Compound, Space group, System, Method, Computed band gap [eV]
Cs2BiF6, Fm-3m, "(111) surface, 16.1 Å film", DFT (r2SCAN), 0.00